{"formula": "bare monoclinic ZrO2(-111)", "case": "surface Zr atom (bonded to 6 O and H, and to Si of the adsorbate; 1.3 Å below the adsorbate-free surface's top heavy atom) beside reacted Si2H6 (split into SiH3 (on O) and SiH3 (on Zr)), coverage 0.75 per nm²", "xc": "r²SCAN on r²SCAN+rVV10 geometries", "remark": "other products may be lower", "ground-state Bader charge of Zr [e]": 2.61}